Computed values

| compound | case | functional | remark | Ir-O distance in the transition state (breaking bond) [Å] | magnitude of the transition state's imaginary frequency (rigid slab) [cm-1] | net Bader charge on the adsorbate in the transition state [e] | zero-point correction to the forward barrier [eV] |
|---|---|---|---|---|---|---|---|
| reaction Ir(hfac)(CO)2* → Ir(CO)2* + hfac* on Ir(111) precovered with 5.0 O per nm² | 1.61 nm² cell, hfac: hexafluoroacetylacetonate | rev-vdW-DF2 | the barrier may be far too high, as the path may not begin at the reactant's lowest pose; DFT didn't follow the whole path | 2.71 | 68 | -0.60 | -0.06 |